{"compound": "HfO₂", "system": "struck Hf lattice atom, monoclinic baddeleyite structure, axes a < b < c, β = 99°, bonded to 7 O, 192-atom cell at 0 K, kicked along [1 0.27 -0.19], 39° from pointing at a bonded neighbour, on a line that passes 0.9 Å from the O atom 4.3 Å ahead, one trajectory after a recoil of 11.9 eV", "method": "RPBE on r2SCAN geometries", "remark": "not checked against measurements", "stored energy of the relaxed damage [eV]": 2.86}
{"compound": "Si3N4", "system": "recoiling N atom, β-Si3N4 structure, off the threefold axes, bonded to 3 Si, 182-atom cell at 0 K, kicked about 3° off the line of one of its bonds, towards that neighbour, 3° from pointing at a bonded neighbour, 90° from the c axis, on a line that passes 0.1 Å from the Si atom 1.7 Å ahead", "method": "r2SCAN molecular dynamics", "remark": "not checked against measurements", "stored defect energy after relaxation (46.9 eV PKA) [eV]": 10.19, "stored defect energy after relaxation (51.4 eV PKA) [eV]": 10.19}
{"compound": "SiO₂", "system": "struck O lattice atom, α-quartz structure, bonded to 2 Si, 180-atom cell at 0 K, kicked about 3° off the line of one of its bonds, away from that neighbour, 43° from pointing at a bonded neighbour, 109° from the c axis, on a line that passes 1.1 Å from the Si atom 1.2 Å ahead, one trajectory after a recoil of 18.8 eV", "method": "PBEsol on r2SCAN geometries", "remark": "not checked against measurements", "stored energy of the relaxed damage [eV]": 7.87}
{"compound": "Al2O3", "system": "recoiling O atom, corundum structure, bonded to 4 Al, 190-atom cell at 0 K, kicked about 3° off [10-10], 39° from pointing at a bonded neighbour, on a line that passes 0.2 Å from the O atom 2.9 Å ahead, one trajectory after a recoil of 56.3 eV", "method": "PBEsol on r2SCAN geometries", "remark": "not checked against measurements", "stored energy of the relaxed damage [eV]": 10.62}
{"compound": "AlN", "space_group": "P6₃mc", "system": "struck N lattice atom, wurtzite structure, bonded to 4 Al, 192-atom cell at 0 K, kicked about 3° off the line of one of its bonds, towards that neighbour, 3° from pointing at a bonded neighbour, 71° from the c axis, on a line that passes 0.1 Å from the Al atom 1.9 Å ahead, one trajectory after a recoil of 39.1 eV", "method": "RPBE on r2SCAN geometries", "remark": "not checked against measurements", "stored energy of the relaxed damage [eV]": 11.39}
{"compound": "Si₂N₂O", "system": "struck O lattice atom, sinoite structure, axes c < b < a, bonded to 2 Si, 200-atom cell at 0 K, kicked along [0.31 -1 -0.4], 80° from pointing at a bonded neighbour, on a line that passes 0.8 Å from the N atom 4.1 Å ahead", "method": "r2SCAN molecular dynamics", "remark": "not checked against measurements", "stored defect energy after relaxation (13.1 eV PKA) [eV]": 7.38, "stored defect energy after relaxation (14.3 eV PKA) [eV]": 7.39}
{"compound": "C", "space_group": "Fd3̄m", "system": "struck C lattice atom, bonded to 4 C, 184-atom cell at 0 K, kicked along [-1 0.19 0], 47° from pointing at a bonded neighbour, on a line that passes 0.7 Å from the C atom 3.5 Å ahead, one trajectory after a recoil of 35.7 eV", "method": "HSE06 on r2SCAN geometries", "remark": "not checked against measurements; run without spin, though a magnetic state lies lower", "stored energy of the relaxed damage [eV]": 19.54}
{"compound": "GaAs", "space_group": "F-43m", "system": "recoiling As atom, bonded to 4 Ga, 144-atom cell at 0 K, kicked along [0.17 -1 0.01], 48° from pointing at a bonded neighbour, on a line that passes 1.6 Å from the Ga atom 4.4 Å ahead, one trajectory after a recoil of 15.7 eV", "method": "HSE06 on r2SCAN geometries", "remark": "not checked against measurements", "stored energy of the relaxed damage [eV]": 7.39}
{"compound": "SiC", "space_group": "F4̄3m", "system": "struck C lattice atom, bonded to 4 Si, 184-atom cell at 0 K, kicked along [0.17 -1 0.01], 48° from pointing at a bonded neighbour, on a line that passes 0.7 Å from the C atom 4.3 Å ahead", "method": "r2SCAN molecular dynamics", "remark": "not checked against measurements", "stored defect energy after relaxation (20.6 eV PKA) [eV]": 11.51}
{"compound": "MgO", "space_group": "Fm3̄m", "system": "struck O lattice atom, bonded to 6 Mg, 184-atom cell at 0 K, kicked about 3° off [111], 53° from pointing at a bonded neighbour, on a line that passes 0.2 Å from the Mg atom 3.6 Å ahead, one trajectory after a recoil of 67.5 eV", "method": "PBEsol on r2SCAN geometries", "remark": "not checked against measurements", "stored energy of the relaxed damage [eV]": 9.31}
{"compound": "SiGe", "space_group": "F-43m", "system": "recoiling Si atom, bonded to 4 Ge, 144-atom cell at 0 K, kicked about 3° off [111], 3° from pointing at a bonded neighbour, on a line that passes 0.1 Å from the Ge atom 2.4 Å ahead", "method": "r2SCAN molecular dynamics", "remark": "not checked against measurements", "stored defect energy after relaxation (15.7 eV PKA) [eV]": 6.92, "stored defect energy after relaxation (17.2 eV PKA) [eV]": 6.82}
{"compound": "Ge", "space_group": "Fd3̄m", "system": "struck Ge lattice atom, bonded to 4 Ge, 144-atom cell at 0 K, kicked along [-1 -0.32 -0.49], 54° from pointing at a bonded neighbour, on a line that passes 0.6 Å from the Ge atom 4.7 Å ahead, one trajectory after a recoil of 14.3 eV", "method": "RPBE on r2SCAN geometries", "remark": "not checked against measurements", "stored energy of the relaxed damage [eV]": 4.44}
{"compound": "MoS₂", "system": "struck Mo lattice atom, 2H polytype, bonded to 6 S, 150-atom cell at 0 K, at r2SCAN+rVV10's lattice, kicked about 3° off the line of one of its bonds, towards that neighbour, 3° from pointing at a bonded neighbour, 130° from the c axis, on a line that passes 0.1 Å from the S atom 2.4 Å ahead, one trajectory after a recoil of 17.2 eV", "method": "PBEsol on r2SCAN geometries", "remark": "not checked against measurements", "stored energy of the relaxed damage [eV]": 10.48}